Calculated properties

compound; symmetry; case; theory; remark; result; experiment
C₂N₂S₂Se; Pnma; -; HSE06+D3(BJ); -; calculated smallest direct gap 3.510 eV; -
C₇F₅N; Pc; -; HSE06+D3; -; calculated smallest direct gap 4.894 eV; -
HfNb₃Si₂C₆; P3m1; on the lattice of HfTi3Si2C6; HSE06; -; calculated band gap 0.00 eV; -
Nb₃MoN₃; Immm; -; PBEsol; -; volume 11.4 Å³/atom; -
ordered Ga₀.₂Al₀.₈As₀.₄Sb₀.₆; I4̄m2; -; PBEsol; -; bulk modulus 59 GPa; -
Ni₃AgSn₂Bi; Cm; -; MACE-MPA-0 (machine-learned potential); -; lowest optical phonon at the zone centre (negative if imaginary) 53.25 cm⁻¹; -
InGa2Al2P5; I-4m2; -; PBEsol; -; lowest optical phonon at the zone centre (negative if imaginary) 64.39 cm⁻¹; -
MnAl; Pm-3m; -0.75% uniaxial strain along [111]; WC; -; volume 12.4 Å³/atom; -
Sn₆CO₂; P3̄1m; -; PBEsol; -; energy of formation 0.10 eV/atom; -
BaNdV₂O₅; P4/mmm; on the lattice of BaNdMn2O5; PBEsol+SOC; doubtful; density of states within about 0.2 eV of the Fermi level 1.139 states/eV per atom; -
Ba₂UMnS₆; Fm3̄m; +1% uniaxial strain along [110]; LDA+U; -; largest spin moment on one atom 4.116 μB; -
full-Heusler MnCo₂Si; -; -1.2% biaxial strain in the (001) plane; r2SCAN; -; net moment 1.25 μB/atom; unstrained MnCo2Si (Fm-3m): saturation moment per atom = 1.27 μB (ground state)
MgHg4SeTe4; Imm2; -; PBEsol; -; volume 32.8 Å³/atom; -
Al₇NP₆; R3m; on the lattice of Ga7NP6; HSE06; -; calculated smallest direct gap 1.556 eV; -
MnAl₂TiO₆; R3; -1% biaxial strain in the (0001) plane; AM05; not the ground state; net moment 0.50 μB/atom; -
HgSe2; Fm-3m; on the lattice of ZnSe2; HSEsol; -; calculated band gap 0.00 eV; -